DFT results

We ran r²SCAN on the (110) surface plane of cubic Ni3CdN (space group Pm-3m) (terminated by 2 Ni over NiCdN and, on the other side, terminated by NiCdN over 2 Ni) and found that its mean E_surf is 1.95 J/m^2 and its average isotropic surface stress (positive = tensile) is 2.1 N/m.

We ran r²SCAN on the (010) surface of Ag3AuF12 (space group P-1) (ending in half a plane of F over 2 F and F and, on the other side, ending in half a plane of F over Ag2F2) (remark: The work function lies outside the usual range, so it may be wrong) and found that its mean E_surf is 0.55 J/m^2 and its average isotropic surface stress (positive = tensile) is 0.2 N/m.

When the (001) surface plane of tetragonal La2Pd4InGa3 (space group P-4m2) (terminated by Ga over 2 Pd and, on the other side, terminated by La over Pd) is calculated with r²SCAN, the mean E_surf is 1.28 J/m^2 and the average isotropic surface stress (positive = tensile) is 1.6 N/m.

We ran r²SCAN on the (001) surface plane of monoclinic Bi2MgS4 (space group C2/m) (terminated by S over Bi) and found that its mean E_surf is 0.17 J/m^2 and its average isotropic surface stress (positive = tensile) is 0.0 N/m.

We ran r²SCAN on the (100) surface of Fe3Si4 (space group C2/m) (ending in Si over Fe) and found that its mean E_surf is 1.70 J/m^2 and its average isotropic surface stress (positive = tensile) is -0.2 N/m.

We ran r²SCAN on the (001) surface of Zn2SnGeAs4 (space group I-4) (ending in half a plane of As over ZnGe and, on the other side, ending in half a plane of As over ZnSn) and found that its mean E_surf is 0.78 J/m^2 and its average isotropic surface stress (positive = tensile) is 0.9 N/m.

When the (112) surface plane of stannite-type Cu2HgSnTe4 (terminated by Cu2HgSn over 2 Te and, on the other side, terminated by 2 Te over 2 Te and Cu2HgSn) is calculated with r2SCAN+rVV10, the mean E_surf is 0.44 J/m^2 and the average isotropic surface stress (positive = tensile) is 0.5 N/m.

We ran r²SCAN on the (101) surface of SrMgGa3 (space group I-4m2) (ending in Mg over Ga and, on the other side, ending in Sr over Ga) and found that its mean E_surf is 0.95 J/m^2 and its average isotropic surface stress (positive = tensile) is 1.4 N/m.

When the (100) surface of LaMg4Pd (space group Pmma) (ending in Mg over Mg and LaMgPd and, on the other side, ending in Mg over LaMgPd) is calculated with r²SCAN, the mean E_surf is 0.98 J/m^2 and the average isotropic surface stress (positive = tensile) is 0.5 N/m.

When the (111) surface plane of cubic Sc2Ni (space group Fd-3m) (terminated by a half-occupied layer of Sc over Ni) is calculated with r²SCAN, the mean E_surf is 1.47 J/m^2 and the average isotropic surface stress (positive = tensile) is 1.5 N/m.

We ran r²SCAN on the (100) surface plane of cubic Ti3Zn3N (space group Fd-3m) (terminated by a half-occupied layer of Ti over Ti) and found that its mean E_surf is 2.23 J/m^2 and its average isotropic surface stress (positive = tensile) is 0.2 N/m.

When the (10-11) surface plane of C40 TaSi2 (terminated by Si over TaSi and, on the other side, terminated by 2 Si over Si) is calculated with r²SCAN, the mean E_surf is 2.21 J/m^2 and the average isotropic surface stress (positive = tensile) is 2.1 N/m.